r²SCAN predicts that ZrHf4N6 (space group Cmcm, No. 63) has a mean imaginary relative permittivity ε″ due to interband transitions in the 800–2500 nm range of 16.5, an average 700–1350 nm optical absorption per particle volume for a small spherical nanoparticle in water of 14.5 μm² per μm³ and an average 400–700 nm optical absorption per particle volume for a small spherical nanoparticle in water of 14.4 μm² per μm³.